We ran GGA-PBEsol on hexagonal Si3As3N (0001) [P6_3/m] (t_film = 7.7 Å) and found that its ionization potential is 4.73 eV.